Computed values

cubic SrTiO3 (Pm-3m), -0.75% biaxial strain in the (001) plane / AM05 (remark: doubtful) / mh* (harmonic average over directions): 1.159 m_0
LuYCu6 (R-3m) / MACE-MPA-0 (machine-learned potential) / volume: 17.0 Å³ per atom
indium aluminum oxide (InAlO3) (P63/mmc, no. 194), uniaxial strain ε = -0.5% along [0001] / DFT-LDA / calculated minimum direct band gap: 2.621 eV
platinum gallium antimonide (Pt2GaSb) (Pmn21, no. 31), (001) in-plane biaxial strain of -1.2% / WC / mean density of states in a window of roughly ±0.2 eV centred on EF: 0.269 states/eV per atom / strain energy Es: 3.082 meV per atom / average in-plane stress (tensile positive): -2.350 GPa